Simulation summary

Within HSE06 on r²SCAN geometries, an O atom (neighbours Ga at 1.84 Å (which has 3 O), Ga at 1.84 Å (4 O), Zn at 2.04 Å (5 O); 2.45 Å from the defect) at an O vacancy with one H 2.3 Å away (charge 0; as H on metal; the missing O was bonded to 1 Ga and 2 Zn; the metals nearest to the vacant site are Ga at 1.6 Å, Zn at 2.0 Å, Zn at 2.7 Å, Ga at 3.0 Å and Ga at 3.7 Å) in low-density amorphous InGaZnO4 (5.53 g/cm³) (remark: not checked against measurements; a learned potential made the glass; the structure isn't a minimum in HSE06; it may ionize in a larger cell; this form is never the stable one in HSE06) is found to have an isotropic ¹⁷O hyperfine constant a_iso of -38.9 MHz, a principal value of A(¹⁷O) with the smallest magnitude of -29.5 MHz, an oxygen-17 principal hyperfine parameter A of intermediate magnitude of -30.1 MHz and a largest-magnitude ¹⁷O A-tensor principal component of -57.2 MHz.